DFT results

crystal	case	method	remark	result
stepped Mo(321) with one Mo atom at a depth of 4.0 Å replaced by Ru	-	rev-vdW-DF2	-	Δz of Ru from the topmost clean-surface atoms (positive outward) -4.00 Å; off-centre displacement of the ruthenium atom 0.03 Å; closest ruthenium–molybdenum contact distance 2.71 Å; partial charge on Ru from Bader analysis -0.75 e; Δr_max (host atoms) 0.05 Å
single Ru-for-Rh substitution 0.8 Å deep in Si-terminated RhSi(011) (MnP prototype)	unit cell with b < a < c	rev-vdW-DF2	-	Δz of Ru from the topmost clean-surface atoms (positive outward) -0.84 Å; off-centre displacement of the ruthenium atom 0.07 Å; closest ruthenium–silicon contact distance 2.37 Å; closest ruthenium–rhodium contact distance 2.81 Å; partial charge on Ru from Bader analysis -0.73 e; Δr_max (host atoms) 0.04 Å
W(110) slab with a single Ru-for-W substitution at 2.2 Å depth	-	rev-vdW-DF2	-	Δz of Ru from the topmost clean-surface atoms (positive outward) -2.21 Å; off-centre displacement of the ruthenium atom 0.04 Å; closest ruthenium–tungsten contact distance 2.74 Å; partial charge on Ru from Bader analysis -0.61 e; Δr_max (host atoms) 0.06 Å
Ru in place of one Ni atom 3.8 Å below the Si-terminated NiSi2(111) surface	-	rev-vdW-DF2	-	Δz of Ru from the topmost clean-surface atoms (positive outward) -3.80 Å; off-centre displacement of the ruthenium atom 0.01 Å; closest ruthenium–silicon contact distance 2.40 Å; partial charge on Ru from Bader analysis -1.44 e; Δr_max (host atoms) 0.10 Å
Ru in place of one Si atom 0.6 Å below the Si-terminated hexagonal MoSi2(10-11) surface	-	rev-vdW-DF2	-	Δz of Ru from the topmost clean-surface atoms (positive outward) -0.38 Å; off-centre displacement of the ruthenium atom 0.22 Å; closest ruthenium–silicon contact distance 2.44 Å; closest ruthenium–molybdenum contact distance 2.69 Å; partial charge on Ru from Bader analysis -0.43 e; Δr_max (host atoms) 0.17 Å
Ru in place of one Si atom 0.4 Å below the Si-terminated TaSi2(10-12) surface	-	rev-vdW-DF2	-	Δz of Ru from the topmost clean-surface atoms (positive outward) -0.26 Å; off-centre displacement of the ruthenium atom 0.27 Å; closest ruthenium–silicon contact distance 2.45 Å; closest ruthenium–tantalum contact distance 2.57 Å; partial charge on Ru from Bader analysis -0.74 e; Δr_max (host atoms) 0.48 Å
Ru_Si in NiSi(111) (Ni/Si-terminated, site depth 0.3 Å)	b < a < c setting, Ru relaxes off-site	rev-vdW-DF2	a host atom moved far off its site	Δz of Ru from the topmost clean-surface atoms (positive outward) -0.66 Å; off-centre displacement of the ruthenium atom 1.82 Å; closest ruthenium–silicon contact distance 2.28 Å; closest ruthenium–nickel contact distance 2.40 Å; partial charge on Ru from Bader analysis -0.65 e; Δr_max (host atoms) 1.41 Å
Ru in place of one Nb atom in the top plane of the Nb(110) surface	-	rev-vdW-DF2	-	Δz of Ru from the topmost clean-surface atoms (positive outward) -0.23 Å; off-centre displacement of the ruthenium atom 0.23 Å; closest ruthenium–niobium contact distance 2.58 Å; partial charge on Ru from Bader analysis -1.12 e; Δr_max (host atoms) 0.05 Å
Ru in place of one Ni atom 4.2 Å below the Al/Ni-terminated NiAl(110) surface	-	rev-vdW-DF2	-	Δz of Ru from the topmost clean-surface atoms (positive outward) -4.14 Å; off-centre displacement of the ruthenium atom 0.01 Å; closest ruthenium–aluminum contact distance 2.52 Å; closest ruthenium–nickel contact distance 2.87 Å; partial charge on Ru from Bader analysis -2.70 e; Δr_max (host atoms) 0.06 Å
Ru in place of one Al atom 4.0 Å below the Al-terminated Al3Ta(110) surface	-	rev-vdW-DF2	-	Δz of Ru from the topmost clean-surface atoms (positive outward) -3.82 Å; off-centre displacement of the ruthenium atom 0.14 Å; closest ruthenium–tantalum contact distance 2.63 Å; closest ruthenium–aluminum contact distance 2.75 Å; partial charge on Ru from Bader analysis -1.75 e; Δr_max (host atoms) 0.07 Å
one Ru atom replacing one Al atom 4.0 Å under the Al-terminated (110) face of Al₃Ti	-	rev-vdW-DF2	-	Δz of Ru from the topmost clean-surface atoms (positive outward) -3.94 Å; off-centre displacement of the ruthenium atom 0.03 Å; closest ruthenium–titanium contact distance 2.67 Å; closest ruthenium–aluminum contact distance 2.79 Å; partial charge on Ru from Bader analysis -1.88 e; Δr_max (host atoms) 0.06 Å
Ru in place of one Al atom in the top plane of the Al/Ir-terminated IrAl(110) surface	-	rev-vdW-DF2	-	Δz of Ru from the topmost clean-surface atoms (positive outward) -0.06 Å; off-centre displacement of the ruthenium atom 0.06 Å; closest ruthenium–iridium contact distance 2.65 Å; closest ruthenium–aluminum contact distance 2.91 Å; partial charge on Ru from Bader analysis 0.08 e; Δr_max (host atoms) 0.11 Å